1. orthorhombic La3Y2In3 (Immm): DFT (r2SCAN) real part of the dielectric constant at a wavelength of 633 nm -3.5, imaginary relative permittivity (2nk) at 633 nm 23
2. monoclinic BiP (C2/m): r2SCAN+rVV10 real part of the dielectric constant at a wavelength of 633 nm 8.5, imaginary relative permittivity (2nk) at 633 nm 19